First-principles data

| Compound | Space group | Functional | Remark | Result |
|---|---|---|---|---|
| Ba3Pd2Zn4 | C2/m | DFT-r2SCAN | - | unscreened intraband plasma energy 3.76 eV; minimum unscreened plasma energy over polarizations 3.11 eV; lowest plasmon energy 6.49 eV; plasmonic quality factor −ε1/ε2 at 633 nm 0.76; opaque-surface solar absorptance α_sol 38 %; luminous transmittance of a 10 nm thick film 42 % |
| Pr3CBr5 | #2 | r²SCAN+rVV10 shifted to the HSE06 gap | 4f levels left out | calculated onset–gap separation (E_onset − E_gap) 0.22 eV; direct absorption edge (α = 10 μm⁻¹) 1.73 eV; optical absorption coefficient for vertical transitions at a wavelength of 589 nm 22 per μm; maximum theoretical PV efficiency for a 0.5-micrometer-thick absorber (direct absorption only) 23.8 % |
| SrY3Mg4 | #123 | DFT-r2SCAN | - | NN Y–Mg separation 3.31 Å; NN Sr–Mg separation 3.45 Å |
| Co2NiCu | #99 | DFT-r2SCAN | - | small-sphere absorption in water over the 400–700 nm range 16 μm²/μm³; small-sphere absorption in water over the 700–1350 nm range 3.2 μm²/μm³ |
| HfTi2B6 | P6/mmm | DFT-r2SCAN | - | density of states at the Fermi level 0.11 per eV per atom |
| Fe3Co2 | #123 | DFT-r2SCAN | - | wavelength of the dip in R(λ) 490 nm; R at the reflectance dip 51 % |
| Mn5Co6Al | #65 | DFT-r2SCAN | - | 3d orbital population per Mn atom (occupied states) 5.8; barycentre of the filled part of the Mn 3d band referenced to the Fermi energy -2.13 eV; 3d orbital population per Co atom (occupied states) 7.9; barycentre of the filled part of the Co 3d band referenced to the Fermi energy -1.80 eV; 3p orbital population per Al atom (occupied states) 2.7; barycentre of the filled part of the Al 3p band referenced to the Fermi energy -3.54 eV |
| TlRhF5 | #15 | DFT-r2SCAN | - | electron DOS effective mass 21 m_e; conduction-band effective DOS at 300 K 2.4e+21 cm^-3; energy offset of the next same-spin conduction band 0.00 eV; hole effective mass 10 m_e; density-of-states mass md* for holes 19 m_e; NV (300 K) 2e+21 cm^-3 |
| Mg2Pd6Au | #136 | DFT-r2SCAN | - | NN Mg–Pd separation 2.73 Å; NN Pd–Au separation 2.79 Å |
| α-NaTiO(PO4) | - | DFT-r2SCAN | - | hydrostatic bulk modulus 91.7 GPa |
| RuIBr2 | #38 | r²SCAN+rVV10 | - | wavelength of the dip in R(λ) 520 nm; R at the reflectance dip 27 % |
| MnSiO3 | #88 | r²SCAN+U | - | 3d orbital population per Mn atom (occupied states) 5.2; manganese 3d band centre (filled states only, valence band top at zero) -2.80 eV; 3p orbital population per Si atom (occupied states) 0.9; silicon 3p band centre (filled states only, valence band top at zero) -6.74 eV; 2p orbital population per O atom (occupied states) 5.2; oxygen 2p band centre (filled states only, valence band top at zero) -4.77 eV |